Computed values

formula, system, theory, remark, N↑ − N↓ summed over all B atoms [electrons], N↑ − N↓ summed over all C atoms [electrons], N↑ − N↓ summed over all Mg atoms [electrons], N↑ − N↓ summed over all N atoms [electrons]
cubic boron nitride, "carbon atom occupying a nitrogen lattice site neighboring a magnesium atom occupying a boron lattice site, q = +1, S = 1/2, approximately C1 symmetry", HSE06, probably depends on the cell's size, -0.01, 0.02, 0.02, 0.98